At the DFT-r2SCAN level, K2(AsF6)F2 [C2/m] shows a depth of the other spin channel's band edge below the valence band maximum of 0.48 eV and an onset of opposite-spin states above the bottom of the conduction band of 2.98 eV.
According to r²SCAN+U, triclinic Ca₂MgCr₂O₈·2H₂O [P1̄] has a depth of the other spin channel's band edge below the valence band maximum of 2.18 eV and an onset of opposite-spin states above the bottom of the conduction band of 0.85 eV.
According to r²SCAN+rVV10, monoclinic Pa₂ICl₈ [C2/m] has a depth of the other spin channel's band edge below the valence band maximum of 2.09 eV and an onset of opposite-spin states above the bottom of the conduction band of 0.42 eV.
At the DFT-r2SCAN level, triclinic AgBi₆O₄(AsO₄)₄ [P1̄] shows a depth of the other spin channel's band edge below the valence band maximum of 0.27 eV and an onset of opposite-spin states above the bottom of the conduction band of 2.87 eV.
According to r²SCAN+U, Li3CrCl6 [R-3] has a depth of the other spin channel's band edge below the valence band maximum of 0.14 eV and an onset of opposite-spin states above the bottom of the conduction band of 1.31 eV.
At the r²SCAN+U level, ScCrO4 [C2221] shows a depth of the other spin channel's band edge below the valence band maximum of 2.11 eV and an onset of opposite-spin states above the bottom of the conduction band of 1.05 eV.
According to r²SCAN+rVV10, monoclinic Sr₂PaNpS₆ [P2₁/c] has a depth of the other spin channel's band edge below the valence band maximum of 1.65 eV and an onset of opposite-spin states above the bottom of the conduction band of 0.09 eV.
At the r²SCAN+U level, Sr2CoReO6 [P21/c] shows a depth of the other spin channel's band edge below the valence band maximum of 1.73 eV and an onset of opposite-spin states above the bottom of the conduction band of 0.33 eV.
According to r²SCAN+U, triclinic vanadium oxydifluoride [P1] has a depth of the other spin channel's band edge below the valence band maximum of 1.60 eV and an onset of opposite-spin states above the bottom of the conduction band of 0.29 eV.
At the r²SCAN+U level, triclinic Tl₂HgUI₆ [P1] shows a depth of the other spin channel's band edge below the valence band maximum of 0.09 eV and an onset of opposite-spin states above the bottom of the conduction band of 1.11 eV.
At the r²SCAN+rVV10 level, triclinic La₁₀Tc₂Br₁₅ [P1̄] shows a depth of the other spin channel's band edge below the valence band maximum of 0.06 eV and an onset of opposite-spin states above the bottom of the conduction band of 0.02 eV.
According to r²SCAN+U, rhombohedral MnFe₂Sb₂(PO₄)₆ [R3̄] has a depth of the other spin channel's band edge below the valence band maximum of 0.24 eV and an onset of opposite-spin states above the bottom of the conduction band of 1.30 eV.